Simulation summary

The initial uptake of tricarbonyl(trimethylenemethane)ruthenium after the inhibitor benzotriazole (100 Pa; a layer with a one-molecule gap in each cell wherever it stays) on bare Ru(0001) versus amorphous SiO2 with 4.1 OH per nm² (precursor at 10 Pa) was studied in transition-state theory on rev-vdW-DF2//r²SCAN+rVV10 (no better than guessing on published processes) (remark: this method missed its lab check on sticking probabilities; first steps on ideal surfaces, not a film's selectivity; one patch of a glass that a learned potential made; the limits are for a further step that takes 1 s or no time; the reference surface relaxed to a lower form; the slab has a lower form; this approach missed its lab check on selectivity; uptake on Ru(0001) may be too high; uptake on SiO2 may be too low), where its lower limit of log10 of the uptake rate on Ru(0001) over that on SiO2 (350 °C) equals 12.0 and its upper limit of log10 of the uptake rate on Ru(0001) over that on SiO2 (350 °C) equals 14.1.